a-GaZnO (Ga:Zn = 1:2), Ga atom (bonded to 4 O; 3.58 Å from the defect) at interstitial H (charge -1; as a hydroxyl; nearest metals Ga at 2.5 Å, Zn at 2.6 Å, Zn at 2.7 Å, Zn at 2.8 Å and Ga at 2.8 Å) by r2SCAN meta-GGA (remark: such values missed their lab check; a learned potential made the glass; metals trap two of the electrons, and in HSE06 such forms are almost never as stable as charge +1) → quadrupole coupling C_Q of ⁷¹Ga 13.0 MHz, field-gradient asymmetry η 0.48
SiO2 (amorphous, ordinary density, from bond switching), reaction Si-O + HCl → Si-Cl + H-O of one molecule with one Si-O bond, for one representative 1.62 Å Si–O bond, attacked Si coordinated by 4 O, leaving O by 2 Si, Si–O–Si angle 127° by r2SCAN+rVV10 (remark: this method missed its lab check on reaction energies; the glass is a bond-switching model) → reaction energy (from the free gas and the empty glass, negative if favourable) 1.08 eV
Al(CH2)(CH3)Cl + HF abstraction channel of the gas-phase F + Al(CH3)2Cl reaction by transition-state theory with Eckart tunneling on ωB97M-V//ωB97X-D3(BJ) (remark: in ωB97M-V at 300 °C it's limited by collisions, so only an upper bound; overstated, as the saddle lies below the reactants; the pair may be trapped as a complex) → log10 of the rate constant in cm³ molecule⁻¹ s⁻¹ (100 °C, high-pressure limit) -9.3, log10 of the rate constant in cm³ molecule⁻¹ s⁻¹ (200 °C, high-pressure limit) -9.2, log10 of the rate constant in cm³ molecule⁻¹ s⁻¹ (300 °C, high-pressure limit) -9.2, log10 of the rate constant in cm³ molecule⁻¹ s⁻¹ (400 °C, high-pressure limit) -9.1
AlN(10-10) with OH and H coadsorbed one per site on all first-layer Al and N atoms respectively, band of the antisymmetric deformation of CH3 bonded to N (12 modes per cell) at the reacting site after the step O-H* + Hf(NMe2)4 → O-Hf(NMe2)3* + HNMe2, cell area 0.9 nm² by r2SCAN+rVV10 (remark: noisy force constants; the product may have lower forms) → harmonic wavenumber of the band's lowest mode 1454 cm-1, harmonic wavenumber of the band's highest mode 1510 cm-1
a bilayer of BiTeBr (Br-Bi-Te from the bottom) on BiTeBr (Te-Bi-Br from the bottom) in AbC AbC stacking, sites lettered from the bottom, anions in capitals by r2SCAN+rVV10 (remark: not checked against measurements) → valence band maximum relative to the vacuum above (at 0.20 of the way from Γ to K) -5.948 eV, share of the valence band maximum on layer 1 from the bottom 50 %, share of the valence band maximum on layer 2 from the bottom 50 %, conduction band minimum relative to the vacuum above (at Γ) -4.093 eV, share of the conduction band minimum on layer 1 from the bottom 50 %, share of the conduction band minimum on layer 2 from the bottom 50 %
initially clean Rh(111) after adsorption of 8.0 S atoms per nm², 0.75 nm² surface cell by RPBE//r2SCAN+rVV10 (remark: r2SCAN+rVV10 missed its lab check on level shifts; r2SCAN+rVV10's magnetism here may be an artefact) → work function 4.75 eV, change in work function from the unmodified surface -0.24 eV
sinoite (Si2N2O), F_O–P_Si pair, lowest formation energy configuration for each q by DD-r2SCAN (remark: not checked against measurements) → lowest principal value of the elastic dipole (positive if it expands the crystal) (charge 0) 3.9 eV, middle principal value of the elastic dipole (positive if it expands the crystal) (charge 0) 7.2 eV, highest principal value of the elastic dipole (positive if it expands the crystal) (charge 0) 11.8 eV
HfSiO4 in I4_1/amd, #141, Ta_i defect, μi = μi(pure element) for every species by rev-vdW-DF2 with HSE06 band edges (remark: a lower state may be missing; an unsure finite-size correction; not checked against measurements) → formation energy with Fermi level in mid gap 6.13 eV, most stable charge with Fermi level in mid gap 3 e